First-principles data

PBEsol with a finer k-mesh on r2SCAN+rVV10 geometries gives WZ Al0.67Sc0.33N(0001) between (0001)-oriented ruthenium plates with no voltage across them (8 cation planes thick, ordered alloy with zigzag chains of the rarer cation, hcp Ru strained to fit the film, abrupt single-domain model, polarized from bottom to top, with one N moved from the film's outermost layer into the electrode at the top interface, one per 83 Å², neutral cell) (remark: not checked against measurements) a net energy of relocating that N atom into the electrode of 2.73 eV.